Calculated properties

[r2SCAN meta-GGA] ScZrAu₄ intermetallic in P4/mmm, no. 123: intraband plasma frequency = 3.43 eV, RMS Fermi velocity = 5.35 ×10⁵ m/s, interconnect figure of merit ρλ = 23.2 ×10⁻¹⁶ Ω m², min. plasma freq. = 1.78 eV, Drude plasma energy (maximum over directions) = 4.00 eV, best-axis ρλ = 17.0 ×10⁻¹⁶ Ω m²